Simulation summary

formula & symmetry & theory & result \\
\hline
PtO2N2 & R-3m & r2SCAN+rVV10 shifted to the HSE06 gap & static refractive index n(0) 2.14; electronic part of the relative permittivity (ε$_{el}$) 4.56; refractive index at 589 nm 2.22; Δn(λ → ∞) 0.329; 589 nm birefringence 0.397; Abbe value 17 \\
YRhAu2 & P4/mmm & r2SCAN & Y-site V$_{zz}$ 1.03 ×10²¹ V/m²; asymmetry parameter η of the Y EFG tensor 0.00; Rh-site V$_{zz}$ -6.18 ×10²¹ V/m²; asymmetry parameter η of the Rh EFG tensor 0.00 \\
Ba$_3$Pt$_7$Cu$_2$ & #166 & r2SCAN & average Bader charge of Ba 1.28 e; average Bader charge of Pt -0.61 e; average Bader charge of Cu 0.23 e \\
ZrRh$_6$Al$_5$ & #65 & r2SCAN & shear modulus μ 77.1 GPa; Young modulus 206 GPa; ν 0.33; ρ 8.32 g/cm^3; bulk modulus B 205 GPa; universal anisotropy index A^U 1.7 \\
Ga$_2$(HPO$_3$)$_3$ & #176 & r2SCAN & energy above the convex hull 0.0 meV per atom; cohesive energy (E$_{coh}$) 4.69 eV/atom; ρ 3.18 g/cm^3 \\
Ni$_2$CuAl & #65 & r2SCAN & Ni-site V$_{zz}$ 3.51 ×10²¹ V/m²; asymmetry parameter η of the Ni EFG tensor 0.83; magnitude of C$_Q$(Ni) 13.7 MHz; maximum nickel nuclear quadrupole resonance (NQR) frequency 7.62 MHz; Cu-site V$_{zz}$ 1.29 ×10²¹ V/m²; asymmetry parameter η of the Cu EFG tensor 0.23 \\
NaTaS$_3$ & #15 & HSE06 & calculated bandgap energy 2.24 eV \\
Ca$_2$Ag$_2$Ga$_3$ & #12 & r2SCAN & reflectivity at 450 nm 63 %; reflectivity at 550 nm 63 %; reflectivity at 633 nm 63 %; reflectivity at 650 nm 63 % \\
Lu$_5$GaS$_9$ & #2 & HSE06 & calculated bandgap energy 2.75 eV \\
ZrRh$_5$As & #123 & r2SCAN & real part of the relative permittivity at 633 nm 5.7; optical dielectric constant (imaginary part, 633 nm) 22 \\
BaTeF & #12 & r2SCAN+rVV10 shifted to the HSE06 gap & RI at 589 nm (along b) 2.18; refractive index at 27° from [001] at a wavelength of 589 nm 2.21; principal refractive index at 589 nm (40° from a) 2.53 \\
Fe$_2$Ti$_2$O$_7$ & #12 & r2SCAN+U & elastic constant C$_{46}$ 2.8 GPa \\
Zr$_2$NiGe & #11 & r2SCAN & average interband contribution to Im(ε) in the 800–2500 nm range 32 \\
AgIn$_3$ & #166 & r2SCAN & calculated bandgap energy 0.00 eV \\
K$_3$AgCo$_2$F$_9$ & #12 & r2SCAN+U & energy above the convex hull 16 meV per atom; ρ 3.97 g/cm^3 \\
Sc$_8$Ni$_2$Ru & #12 & r2SCAN & Sc–Ni nearest-neighbor distance 2.48 Å; Sc–Ru nearest-neighbor distance 2.74 Å \\